First-principles data

Task: estimate the PBE0 result for MoWTe4 [C2/m].
Answer: calculated smallest direct gap 2.007 eV

Q: What does hybrid DFT (HSE06) give for Sc8AlGaN10 [R-3m]?
A: The calculated smallest direct gap is 2.317 eV.